First-principles data

r2SCAN predicts that TlFe2Se2 (Cmcm, orthorhombic) has an average QTAIM atomic volume of Tl of 28.7 Å³, an average QTAIM atomic volume of Fe of 13.0 Å³ and an average QTAIM atomic volume of Se of 27.2 Å³.

r2SCAN+rVV10 gives SeS (C2) an energy above the hull (EAH) of 56 meV/atom, a cohesive energy of 2.83 eV atom⁻¹ and a calculated density of 3.39 g/cm³. When SeS (phase not stated) is measured, the density is 3.056 g/cm³ (273 K).